With GGA-PBEsol, we obtain for CsRu4Ga2Sb2 in P4/mmm, no. 123 a K0 of 55 GPa.

Calculations on TlSe-type thallium indium disulfide with HSE yield a calculated band gap of 1.49 eV. Experimentally, TlInS2 (C2/c) has a band gap of 2.2 eV (indirect).

With the study of adsorption in BEEF-vdW (on RPBE's structures), we obtain for a Ni30OsSi9(211) slab in I4/m, no. 87 a BEEF-vdW error estimate for E_ads(N) of 0.15 eV, a BEEF-vdW error estimate for E_ads(O) of 0.14 eV and a BEEF-vdW ensemble uncertainty in the adsorption energy difference between N and O of 0.17 eV.

With r²SCAN, we obtain for Zr3TlC2Sb in P3m1, no. 156 a heat of formation of -0.73 eV per atom.

Calculations on a CeThO4(0001) slab in R-3m, no. 166 with r²SCAN yield a γ_surf of 0.92 J/m^2.

Calculations on Fe2Ge in P-3m1 with r²SCAN yield a mass density of 7.81 g/cm3, an energy relative to the most stable decomposition products of 25 meV/atom, an atomisation energy per atom of 4.45 eV per atom and a DOS at EF of 0.43 per eV per atom.

Calculations on a TiTaFe4Al2(210) slab in P4/mmm, no. 123 with r²SCAN yield a γ_surf of 2.41 J/m^2.

Calculations on Na5Ta12N20 in C2/m, no. 12 with r²SCAN yield a mass density of 9.74 g/cm3, an energy relative to the most stable decomposition products of 69 meV/atom, an atomisation energy per atom of 6.45 eV per atom and a DOS at EF of 0.18 per eV per atom.

With HSE, we obtain for YbCu7Mn4AlGe3Se16 in P1, no. 1 a calculated band gap of 1.40 eV.

Calculations on ordered NaGa0.5Al0.5O2 in Pc, no. 7 with r²SCAN+rVV10 yield an average volume per atom of 12.5 Å³ per atom.

Calculations on CsLuO2 in P63/mmc, no. 194 with r²SCAN yield an average volume per atom of 17.6 Å³ per atom.

Calculations on Ti47VCoGe47 in Pm, no. 6 with r²SCAN (remark: the magnetic order is undecided) yield a magnetic moment per atom of 0.02 Bohr magnetons per atom.